Calculated properties

## GaN, defect pair of boron at the gallium position and the gallium self-interstitial (B_Ga–Ga_i), charge 0, spin 1/2, about Cs symmetry, nucleus: N with 4 Ga at 1.94 to 1.95 Å, 3.74 Å from the atom with the most spin, mean of 2 alike
HSE06 results
p-orbital spin population in the atom's PAW sphere: 0.017 electrons

## 3C-SiC, defect pair of aluminum at the silicon position and aluminum at the silicon position (Al_Si–Al_Si), 3C polytype, charge -1, spin 1/2, about C2v symmetry, nucleus: C with 4 Si at 1.87 to 1.89 Å, 3.0 Å from the atom with the most spin, mean of 4 alike
r2SCAN on HSE06 geometries results
remark: in a test radical the isotropic part was over 25% off the all-electron value
A_iso(¹³C): 3.99 MHz
dipolar ¹³C hyperfine coupling constant T (A∥ = a_iso + 2T): 2.80 MHz

## pristine (0001) facet of β-phase Si3N4, surface Si atom (bonded to 3 N, and to O of the adsorbate; 0.3 Å below the adsorbate-free surface's top heavy atom; Si-N 1.62 to 1.79 Å, Si-adsorbate O 1.75 Å) beside intact adsorbed Si(OEt)4, θ = 0.67 nm⁻²
r2SCAN ΔSCF on r2SCAN+rVV10 geometries results
remark: its lab check passed, but had no case like this; the surface is metastable, as it has a lower form; partly dissociated, with a bond stretched by over 18%
Si 2p3/2 core-level binding energy (CLBE, from the surface's pre-adsorption vacuum level, aligned to one measured peak): 107.14 eV
ΔBE(Si 2p3/2) vs. the substrate peak: 0.33 eV
Si 2p3/2 CLS in the initial-state approximation, relative to the substrate peak: 0.24 eV
final-state (screening) contribution to the Si 2p3/2 binding energy shift from the substrate line: 0.09 eV

## gaseous HfCl3(OPh), name: trichloro(phenoxo)hafnium
G0W0@ωB97X-D3(BJ)//ωB97X-D3(BJ) results
remark: not checked against measurements
binding energy of occupied level 1 counted down from the HOMO, degenerate levels counted once: 9.0 eV
binding energy of occupied level 2 counted down from the HOMO, degenerate levels counted once: 9.6 eV
binding energy of occupied level 3 counted down from the HOMO, degenerate levels counted once: 11.7 eV
binding energy of occupied level 4 counted down from the HOMO, degenerate levels counted once: 11.9 eV
binding energy of occupied level 5 counted down from the HOMO, degenerate levels counted once: 12.3 eV
binding energy of occupied level 6 counted down from the HOMO, degenerate levels counted once: 12.5 eV

## cleavage of the Si–C bond in Si(OSiH3)(OH)2-CH3, a molecular model of low-k organosilicate glass, by aqueous H3PO4, reactants plus 3 explicit H2O, etchant conc. 1 M, direct non-adduct route
LC-ωPBE-D3(BJ)/SMD//B3LYP-D4 results
remark: this method missed its lab check
ΔG_RC relative to isolated reactants (T = 25 °C): 13.6 kJ mol⁻¹
relative Gibbs energy of the TS referenced to separated reactants (Si–O bond forms, Si–C bond breaks, 3 H transfers, 25 °C): 179.0 kJ mol⁻¹
product-complex free energy at 25 °C, referenced to the free reactants: -75.1 kJ mol⁻¹

## a-In–Ga–Zn–O with cation ratio In:Ga:Zn = 1:3:6, O atom (bonded to 1 In, 1 Ga and 2 Zn at 1.88 to 2.18 Å), pristine, quenched model 5
HSE06 on r2SCAN geometries results
remark: such values missed their lab check; a learned potential made the glass
¹⁷O quadrupolar coupling constant C_Q: 2.35 MHz

## Ti at the coincidence interface of Rh(111) with TiN(001), substituting on the most compressed Rh site, one solute atom per 1.00 nm², matched at 16:11 surface cells, rotated by 4.3°, TiN strained by 2.4% and -0.8%
r2SCAN results
remark: not checked against measurements; an idealized interface, with no sites tried inside the TiN
E_seg relative to a substitutional site in bulk Rh (negative if bound): -0.06 eV

## CH4 oxidative addition at the (acac)Ir fragment to form (acac)IrH(CH3) in the gas phase, acac: acetylacetonate
PBE0-D3(BJ)//ωB97X-D3(BJ) results
remark: the same calculation in ωB97M-V missed its lab check on activation energies
singlet TS enthalpy at 298 K with respect to the isolated reactants (step 2 of 2): -85.8 kJ mol⁻¹

## clean (110)-oriented GaAs surface, surface As atom (bonded to 3 Ga, and to Si of the adsorbate; 0.4 Å below the adsorbate-free surface's top heavy atom) beside reacted SiHCl3 (split into Cl2HSi (on As) and Cl (on Ga)), θ = 0.74 nm⁻²
r2SCAN on r2SCAN+rVV10 geometries results
remark: other products may be lower
ground-state Bader charge of As: -0.86 e
Bader atomic charge q(As) in the core-hole final state, hole charge counted: -0.94 e

## HCl* → Cl* + H* bond scission on Al-terminated RuAl (100) pre-covered with 5.6 Cl nm⁻², slab cell with a surface area of 1.07 nm²
r2SCAN+rVV10//rev-vdW-DF2 results
remark: the same calculation in rev-vdW-DF2 missed its lab check on clean surfaces' barriers; the search may have missed a lower arrangement of the layer
reverse E_a relative to isolated adsorbed products: 1.54 eV

## α-cristobalite SiO2(101) with 4.9 single silanols per nm², band of the O-H stretch of weakly hydrogen-bonded OH bonded to Si (the higher in wavenumber of 2 such; one mode per cell) at the reacting site before the step O-HfI3* + H → O-HfI2* + HI (earlier: HfI4 binds at O-H and loses I as HI), 1.6 nm² cell
rev-vdW-DF2 results
bond length averaged over the stretching bonds: 0.977 Å

## the gas-phase oxidative addition Ru(CH2CHCH2)2 + CH3CH2I → Ru(CH2CHCH2)2(C2H5)I
transition-state theory with Eckart tunneling on ωB97M-V//ωB97X-D3(BJ) results
remark: this method missed its lab check on rates; part of the path wasn't followed, so the barrier may be higher; overstated, as the saddle lies below the reactants; may be far slower at low pressure; backside and radical paths weren't searched
log10 of the per-collision reaction probability at 100 °C in the high-pressure limit: -1.3
log10 of the per-collision reaction probability at 200 °C in the high-pressure limit: -2.4
log10 of the per-collision reaction probability at 300 °C in the high-pressure limit: -3.1
log10 of the per-collision reaction probability at 400 °C in the high-pressure limit: -3.6

## otherwise H-saturated Ge(110) surface, band of the bend of GeH bonded to three Ge (2 modes per cell) beside the reacting site before the step GeH4(g) → GeH3* + H* (at two bonded surface atoms (bare Ge and bare Ge)), 1.4 nm² per periodic cell
r2SCAN+rVV10 results
lowest harmonic frequency in the band: 566 cm⁻¹
harmonic vibrational frequency of the band's highest mode: 580 cm⁻¹

## a-InZnO (In:Zn = 1:1), O atom (neighbours In at 2.07 Å (which has 5 O), In at 2.21 Å (6 O), In at 2.26 Å (6 O), In at 2.51 Å (5 O); 2.67 Å from the defect) at an O vacancy (charge 0; the missing O was bonded to 4 In; nearest metals In at 1.4 Å, In at 2.0 Å, In at 2.4 Å, In at 2.5 Å and Zn at 3.3 Å)
r2SCAN with half a core hole results
remark: such values missed their lab check; a learned potential made the glass
change in oxygen K-edge X-ray absorption onset energy from that of the same atom without the defect: -0.39 eV
O K-edge absorption centroid shift relative to the same atom without the defect: -0.13 eV

## bixbyite Y2O3, nitrogen at the oxygen position (N_O), overall spin moment 1 μB when the defect charge is +2, 0 μB when it is +1
HISS results
remark: one charge is never the lowest (negative U); the spin is unsure; the host also self-traps holes; such values missed their lab check
PL FWHM (0 K, hole capture, initial charge +1): 0.61 eV

## polar o-ZrO2 with 12.5% of the cations replaced by Ce, on a (001) polar-phase template at -2% epitaxial strain, in its own energetically favored orientation, one Zr28Ce4O64 quasirandom configuration
r2SCAN+rVV10 results
average Bader charge of Ce: 2.41 e
average Bader charge of Zr: 2.69 e
average Bader charge of O: -1.33 e

## O_i point defect near the interface of a-HfO2 on a-InGa3Zn2O8, 6.3 Å into the amorphous InGa3Zn2O8 from interface 1, bonded to 1 Ga + 1 O at charge +1, bonded to 1 Ga + 1 In + 2 Zn at charge -2
HSE06 results
remark: one site in one model; shallow levels aren't counted
stable defect charge at E_F − E_V = 0, with E_V that of a-InGa3Zn2O8: 1 e
most stable charge state when E_F lies at the CBM of a-InGa3Zn2O8: -2 e

## Si on C's site near the interface of nitrided SiO2 on the polar faces of 4H-SiC, 0.7 Å into the 4H-SiC from interface 1, the Si face, (0001), of 4H-SiC against nitrided SiO2, at a site bonded to 4 Si, Fermi level at the VBM of 4H-SiC, against Si and graphite
HSE06 results
remark: one site in one model; includes a wider rearrangement of the stack; not checked against measurements
formation energy for a defect charge of +2: 1.74 eV
formation energy for a defect charge of +1: 1.76 eV
formation energy for a defect charge of 0: 3.11 eV

## GaInZnO4 [R3m, rhombohedral], chromium at the gallium position (Cr_Ga), ordered model, q = +1, spin moment 2 μ_B, without phonon-carrier scattering, n_def = 1×10²⁰ cm⁻³
r2SCAN + T-matrix and Boltzmann transport results
remark: this method missed its lab check on dopants that give free carriers; the defect's scattering is probably a little low; leaves out scattering by the defect's spin or reorientation; the real, disordered material conducts heat much less well
phonon thermal conductivity parallel to the c-axis at T = 300 K: 16.9 W/(m K)

## cubic CeO2, cadmium at the cerium position (Cd_Ce)
DD-RSH-CAM results
remark: this charge state isn't settled
distance between Cd and its nearest neighbor O in the -2 charge state: 2.46 Å
cadmium displacement from the lattice site in the -2 charge state: 0.00 Å

## c-BN, nickel at the boron position (Ni_B), charge 0, spin 3/2, about Td symmetry, nucleus: N with 3 B at 1.53 Å and 1 Ni at 1.79 Å, 1.79 Å from the atom with the most spin, mean of 4 alike
DD-PBE0 on HSE06 geometries results
¹⁴N isotropic hyperfine coupling constant: 5.74 MHz
dipolar hyperfine coupling T of ¹⁴N (A∥ = A_iso + 2T): 3.91 MHz
¹⁴N nuclear quadrupole coupling constant: -0.58 MHz
Voronoi atomic spin population ρ: 0.219 electrons

## Nb(110) with one top-layer Nb atom replaced by Rh
RPBE on rescaled rev-vdW-DF2 geometries results
remark: the same calculation in rev-vdW-DF2 missed its lab check on pure metals
ΔE_sub (Rh from Rh(s), Nb to Nb(s)): -1.25 eV
energy change on moving the impurity to this site from an equivalent site 4.6 Å below the surface: 0.08 eV

## N vacancy complexed with added fluorine near the interface of a Si2N2O film with its Si(001) substrate, distance from interface 1 into the Si: 0.2 Å
r2SCAN results
remark: one site in one model; not checked against measurements
F passivation (binding) energy vs. interstitial F at 3.3 Å depth in amorphous Si2N2O, E_F − E_V = E_g/2 in Si, positive if bound: 1.86 eV
binding energy of F relative to an interstitial F 3.3 Å into the amorphous Si2N2O, E_F at the conduction-band minimum of Si (positive = bound): 1.25 eV

## reaction Zr(CH3)2Cp2* → Zr(cyclo[CCHCHCHCH])(CH3)2(Cp)* + H* on Al-terminated D023-ZrAl3(110)
rev-vdW-DF2 results
C-H bond length in the transition state (breaking bond): 1.42 Å
modulus of the imaginary harmonic frequency of the transition structure on a rigid slab: 961 cm⁻¹
net adsorbate charge at the transition state from Bader analysis: -1.19 e
ΔZPE‡ (forward): -0.19 eV

## a-InGaO (In:Ga = 3:1), O atom (neighbours In at 2.07 Å (which has 6 O), In at 2.10 Å (4 O), In at 2.11 Å (5 O); 2.62 Å from the defect) at an O vacancy holding one H (charge -1; as H on metal; the missing O was bonded to 4 In; nearest metals In at 1.7 Å, In at 2.3 Å, In at 2.4 Å, In at 2.7 Å and In at 3.2 Å)
LAK ΔSCF on r2SCAN geometries results
remark: not checked against measurements; a learned potential made the glass; it may ionize in a larger cell; metals trap two of the electrons, and in HSE06 such forms are almost never as stable as charge +1; without the cell's charged background, about 0.2 eV higher per unit of positive charge
O 1s core-level shift (CLS) from the mean O binding energy in the pristine film: -0.75 eV

## monoclinic HfO2, defect pair of niobium at the hafnium position and sulfur at the oxygen position (Nb_Hf–S_O), charge -1, spin 1, on the O site with 3 Hf at a mean 2.08 Å, about C1 symmetry, nucleus: O with 3 Hf at 2.12 to 2.23 Å and 1 Nb at 2.17 Å, 2.17 Å from the atom with the most spin
PBEsol on HSE06 geometries results
remark: the sign means little, as η is near 1
¹⁷O quadrupole coupling constant: -0.72 MHz

## a-In–Ga–Zn–O with cation ratio In:Ga:Zn = 4:1:1, Ga atom (bonded to 4 O; 3.67 Å from the defect) at interstitial H (charge -1; as a hydroxyl; nearest metals In at 2.5 Å, In at 2.5 Å, Zn at 2.5 Å, In at 2.8 Å and In at 3.0 Å)
r2SCAN results
remark: not checked against measurements; a learned potential made the glass; metals trap two of the electrons, and in HSE06 such forms are almost never as stable as charge +1; includes a lasting rearrangement of the glass; without the cell's charged background, about 0.2 eV higher per unit of positive charge; with the core hole its sign may differ
ΔE_B(Ga 1s, initial state) with respect to the pristine-film Ga average: 0.23 eV
initial-state contribution to the Ga 1s binding energy shift, referenced to the same atom with no defect present: 0.09 eV

## hydroxylated hexagonal La2O3(0001), with 10.0 OH per nm², C atom (in C6H16N2Zr; bonded to 3 H and C; one of 2 alike) of the adsorbed product of the step O-H* + O-Zr(NEtMe)3* → (O)2Zr(NEtMe)2* + HNEtMe (earlier: Zr(NEtMe)4 binds at O-H and loses NEtMe as HNEtMe), coverage 0.83 per nm²
r2SCAN ΔSCF on r2SCAN+rVV10 geometries results
remark: not checked against measurements; one of several forms of this termination; the surface is metastable, as it has a lower form; the product may have lower forms; a little less sure, as it converged slowly
C 1s BE shift relative to C bonded to 3 H and C in isolated gas-phase TEMAZ: -1.53 eV
final-state (screening) part of the C 1s shift (relative to C bonded to 3 H and C in gaseous Zr(NEtMe)4): -0.86 eV

## tetragonal (P42/nmc) ZrO2:Ga with Ga at a cation-site fraction of 6.25% and compensating V_O at an O-site fraction of 1.56%, on a (111) polar-phase template at -2% epitaxial strain, in its own energetically favored orientation, one Zr30Ga2O63 quasirandom configuration
r2SCAN+rVV10 results
remark: this method missed its lab check
energy relative to the antipolar Pbca film: -31.4 meV per formula unit

## bare rutile TiO2(110), ordered monolayer of the phosphonic acid C11H25O3P (R-PO(OH)2 → RPO3H* + H*, R = undecyl, H* on a surface anion), 5.23 molecules per nm², 2 per cell
rev-vdW-DF2 results
remark: this kind of calculation missed its lab check; sensitive to the slab's thickness; not every molecule is bonded to the surface; protons moved, so the layer isn't quite the equation's product
ML thickness (top atom of uncoated substrate to top atom of film, leaving out H): 15.5 Å

## fluorinated wurtzite ZnO(0001), with 5.6 bridging F per nm², surface Zn atom (bonded to 3 O, and to O of the adsorbate; 1.2 Å below the adsorbate-free surface's top heavy atom; one of 2 alike) beside reacted acetic acid (split into C2H3O2 (on Zn) and H (on F)), coverage 0.92 per nm²
HSE06 ΔSCF on r2SCAN+rVV10 geometries results
remark: its lab check passed, but had no case like this; the slab has an unscreened polarization field; the slab's own field lowers the top's lines by roughly 0.2 eV against the substrate's; its calibration, in a metal, may not carry over; other products may be lower
Zn 2p3/2 core-level binding energy (CLBE, from the surface's pre-adsorption vacuum level, aligned to one measured peak): 1026.89 eV

## fluorinated m-HfO2(-111), F areal density 18.3 × 10¹⁴ cm⁻², reaction HfH4* → Hf vacancy + HfH4(g) at a top Hf atom (originally bonded to 6 F; already out on the surface, 6.3 Å from its lattice site), with surface reconstruction, 1.31 nm² surface cell
ωB97M-V//r2SCAN+rVV10 results
remark: not checked against measurements; the last uptake includes an O atom's return to its site; the surface has many rebuilt forms, and lower ones may exist; the surface is metastable, as it has a lower form
desorption energy (E_des) of the etch product: 3.71 eV